First-principles data

Formula	System	Theory	Remark	Result
rutile TiO2 supercell (8 formula units) with 1 In and 1 P substituting for Ti atoms	lowest arrangement found, stress-free, space group Cm, the ideal rutile cell's axes a ≤ b	PBEsol	the same calculation in r2SCAN+rVV10 missed its lab check; the cell is polar, so this may be a frozen ferroelectric's response; undoped rutile TiO2 comes out much too soft	ω_soft (E ∥ a) 42 1/cm; soft-mode frequency ωs in the b direction 42 1/cm; soft-mode frequency along the c axis 127 1/cm; relative weight of the soft mode in the phonon part of the permittivity (E ∥ a) 0.11; fraction of the b-axis ionic permittivity due to the soft mode 0.11; fractional soft-mode contribution to ε_ion along c 0.47
Ru(0001) (clean surface)	reaction Hf(NEtMe)4 → Hf(NEtMe)3* + NEtMe* (Hf(NEtMe)4 = tetrakis(ethylmethylamido)hafnium) at a full inhibitor layer of bis(dimethylamino)dimethylsilane (bound by SiMe2(NMe2)2 → SiC6H17N2* + ½ H2; 1.9 per nm²), less one molecule per cell,, 1.57 nm² cell	r2SCAN+rVV10	an unconfirmed saddle	Bader net atomic charge of the reacting Hf at the saddle point 2.27 e; Bader net atomic charge of the reacting N at the saddle point -1.13 e
baddeleyite-type hafnium oxide	Cr_Hf, charge +2, spin 1, about C1 symmetry, nucleus: O with 1 Cr at 1.65 Å and 2 Hf at 2.30 to 2.81 Å, 1.65 Å from the atom with the most spin	r2SCAN on HSE06 geometries	a lower, rearranged state exists	CQ(¹⁷O) -1.40 MHz; atomic spin population (Voronoi partitioning) -0.076 electrons
isolated neutral Be–Cu atom pair	lowest electronic state found, head-on collision, by centre-of-mass energy	scalar-relativistic CCSD(T)	not checked against measurements	distance of closest approach at 1000 eV 0.2945 Å; distance of closest approach at 3000 eV 0.1791 Å
2H-WSe2 (P63/mmc) with Ta on 2% of the W sites (3.2×10²⁰ cm⁻³)	bulk layered crystal, periodic array of neutral dopants, at the undoped r2SCAN+rVV10 lattice, no spin-orbit coupling	r2SCAN on r2SCAN+rVV10 geometries	the same calculation in HSE06 missed its lab check	conductivity effective mass along c for the undoped host with rigid bands at the same hole concentration 0.962 m0; optical effective mass in the plane normal to c of the pure host with the Fermi level rigidly shifted to give the same hole density 0.810 m0
InGaZnO4 in the amorphous phase	O atom (neighbours Zn at 1.89 Å (which has 4 O), Zn at 1.94 Å (3 O), In at 2.05 Å (4 O), Zn at 2.33 Å (5 O); 3.89 Å from the defect) at an O vacancy holding one H (charge -1; as H on metal; the missing O was bonded to 1 In and 3 Zn; nearest metals In at 1.4 Å, Zn at 2.2 Å, Zn at 2.4 Å, Zn at 3.0 Å and In at 3.2 Å)	r2SCAN	not checked against measurements; a learned potential made the glass; metals trap two of the electrons, and in HSE06 such forms are almost never as stable as charge +1; includes a lasting rearrangement of the glass; without the cell's charged background, about 0.2 eV higher per unit of positive charge; with the core hole its sign may differ	ΔEB(O 1s, initial state) with respect to the pristine-film O average -0.67 eV; initial-state ΔBE(O 1s) vs. the same atom without the defect -0.78 eV
the gas-phase reaction Mg(acac)2(py) → Mg(acac)2 + pyridine	acac: acetylacetonato, py: pyridine	ωB97M(2)//PBE0-D3(BJ)	not checked against measurements	bond dissociation enthalpy (BDE) at 298 K 64.4 kJ/mol
dangling bond on an N atom bonded to two Si, near Si3N4/polar-GaN interfaces	3.3 Å into the amorphous Si3N4 from interface 2, the N face, (000-1), of GaN against Si3N4, total charge 0, reaction: N• + H2 → N-H + H	LC-ωPBE + transition-state theory with a kT/h prefactor	one path at one site in one model; the released atom ends up bonded, not free; more than one step, with one saddle converged; not checked against measurements	log10 of the ZPE-corrected forward rate constant in s⁻¹ at 125 °C 6.6; log10 of the ZPE-corrected forward rate constant in s⁻¹ at 400 °C 9.4